DFT results

Calculations on the recoil ejection of SiO from the surface of Si0.5Ge0.5(100)-(2×1), with one H on each dimer atom, then modified (added O: 13.1 per nm²) (kick along the outward normal to the group SiO as a whole with ligands that it shared with its neighbours, which has 3 Si-O and 1 O-Si bonds to the surface and whose Si lies 4.83 Å below the highest atom, 1.22 nm² cell at 0 K, one trajectory after a recoil of 22.4 eV) with r²SCAN molecular dynamics yield a normal component of the SiO kinetic energy after 5.53 fs of 18.86 eV, a normal component of the SiO kinetic energy after 11.58 fs of 13.01 eV, a normal component of the SiO kinetic energy after 18.76 fs of 8.78 eV, a normal component of the SiO kinetic energy after 28.63 fs of 5.95 eV, a normal component of the SiO kinetic energy after 38.99 fs of 4.21 eV and a normal component of the SiO kinetic energy after 50.54 fs of 3.38 eV.